First-principles data

| crystal | symmetry | case | method | result |
|---|---|---|---|---|
| Sr2FeAl3O8 | P21, No. 4 | at T = 600 K | r2SCAN+U | 50% thermal conductivity accumulation frequency 45 cm-1; 90% thermal conductivity accumulation frequency 296 cm-1 |
| CuBS2 | I-42d | - | r²SCAN | n (E ⊥ c) 2.806; refractive index for polarisation parallel to the c-axis 2.758 |